DFT results

RbHg<sub>2</sub>MnBr<sub>8</sub> (P-1, triclinic) by r2SCAN+U+rVV10 shifted to the HSE06 gap → long-wavelength refractive index 2.21, electronic dielectric constant 4.87, refractive index n (λ = 589 nm) 2.38, optical birefringence (λ → ∞) 0.262, double refraction for 589 nm light 0.824, lowest photon energy with direct absorption coefficient α<sub>dir</sub> ≥ 1 μm⁻¹ 1.59 eV
orthorhombic ScAlSe₃ (Pnma, no. 62) by r2SCAN+rVV10 shifted to the HSE06 gap → long-wavelength refractive index 2.46, electronic dielectric constant 6.04, refractive index n (λ = 589 nm) 2.65, optical birefringence (λ → ∞) 0.099, double refraction for 589 nm light 0.160, lowest photon energy with direct absorption coefficient α<sub>dir</sub> ≥ 1 μm⁻¹ 2.88 eV
Rb<sub>2</sub>YNpTe<sub>4</sub> (P2/m, monoclinic) by r2SCAN+rVV10 shifted to the HSE06 gap → long-wavelength refractive index 2.46, electronic dielectric constant 6.03, refractive index n (λ = 589 nm) 2.84, optical birefringence (λ → ∞) 0.212, double refraction for 589 nm light 0.509, lowest photon energy with direct absorption coefficient α<sub>dir</sub> ≥ 1 μm⁻¹ 1.94 eV
BaAg2PuCl8 (P-1) by r2SCAN+rVV10 shifted to the HSE06 gap → long-wavelength refractive index 2.00, electronic dielectric constant 4.01, refractive index n (λ = 589 nm) 1.81, optical birefringence (λ → ∞) 0.292, double refraction for 589 nm light 0.394, lowest photon energy with direct absorption coefficient α<sub>dir</sub> ≥ 1 μm⁻¹ 1.29 eV